* Sr4Mg8In3Ga3Al2N16 [Pm]: Meep, on r2SCAN with the gap of HSE06 wire-grid polarizer transmittance at 193 nm 28 %